First-principles data

## ZnAu2Mg5 [Pbam, #55]
r²SCAN results
mean Bader charge (Mg): 1.52 e
mean Bader charge (Au): -2.77 e
mean Bader charge (Zn): -2.06 e

## thallous borohydride [Imm2, #44]
r²SCAN results
hole mass (along c): 0.56 m_e
hole mass (along a): 0.74 m_e
hole mass (along b): 0.94 m_e

## BaCdAs2O7 [P-1]
r²SCAN results
volume: 14.7 Å³/atom

## AgNa3Cl6 [P2_1/c, #14]
r2SCAN+rVV10 results
energy above hull: 62 meV/atom
cohesive energy: 2.86 eV/atom
density: 2.77 g/cm³